Calculated properties

Task: estimate the HSE06+D3(BJ) result for Zr3S3Se2Te in P3m1 (on the lattice of Ti3S3Se2Te).
Answer: density of states N(E) averaged over approximately EF ± 0.2 eV 0.308 states/eV per atom

Task: estimate the PET-OMat-S (machine-learned potential) result for Mg3CdWO6 in R3m, rhombohedral (remark: without LO-TO splitting).
Answer: highest Γ-point phonon frequency 627 cm^-1

Task: estimate the mBEEF result for UFeSn in P-62m, hexagonal (remark: doubtful).
Answer: total magnetic moment per atom 0.39 μB/atom

Task: estimate the PET-OMat-S (machine-learned potential) result for Ti5Co in P4/mmm.
Answer: formation energy from the elements -0.12 eV per atom

Q: What does PET-OMat-S (machine-learned potential) give for La2Rh4FeAs3 in P-4m2, tetragonal?
A: The bulk elastic modulus is 132 GPa.

Q: What does vdW-DF3-opt2 give for Hf5Sb4 in P63/mcm, hexagonal?
A: The computed energy band gap is 0.00 eV.

Q: What does HSE06 give for Fe6Cu3PdNi2 in P4/mmm, tetragonal ((001) biaxial strain, ε = -1.5%)?
A: The total magnetic moment per atom is 1.67 μB/atom.

Task: estimate the PBEsol+SOC result for Co3Pt2 in P-3m1, trigonal ((0001) biaxial strain, ε = -1.5%).
Answer: total magnetic moment per atom 1.07 μB/atom